Calculated properties

TlInPuCl6 (Pc, no. 7)
functional: r2SCAN+U
local magnetic moment on Pu: 3.88 μB

HfNi9Al2 (P4/mmm)
functional: r²SCAN
local magnetic moment on Hf: -0.04 μB

Ba3AmRu2O9 (P63/mmc, no. 194)
functional: r²SCAN
local magnetic moment on Am: 4.92 μB
local magnetic moment on Ru: -1.25 μB

FePd6Ag3 (P21/m, no. 11)
functional: r²SCAN
local magnetic moment on Fe: 3.56 μB

LaCrTaO6 (P-31c, no. 163)
functional: r2SCAN+U
local magnetic moment on Cr: 1.70 μB

Pa2O4F (R-3m, no. 166)
functional: r²SCAN
local magnetic moment on Pa: 0.40 μB

CaCo2In3 (Cmcm, no. 63)
functional: r²SCAN
local magnetic moment on Ca: -0.03 μB
local magnetic moment on Co: 1.66 μB

Fe4NiRh (C2/m, no. 12)
functional: r²SCAN
local magnetic moment on Ni: 0.94 μB
local magnetic moment on Rh: 0.97 μB

MnNiAl2 (P4/mmm)
functional: r²SCAN
local magnetic moment on Mn: 3.04 μB
local magnetic moment on Ni: 0.05 μB
local magnetic moment on Al: -0.06 μB

RbNaUCl6 (P-31c, no. 163)
functional: r2SCAN+U
local magnetic moment on U: 1.89 μB

MnCrO4 (Cmcm)
functional: r2SCAN+U
local magnetic moment on Mn: 4.06 μB
local magnetic moment on Cr: 0.32 μB

SrAgHg2F8 (I-4m2, no. 119)
functional: r²SCAN
local magnetic moment on Ag: 0.58 μB
local magnetic moment on F: 0.05 μB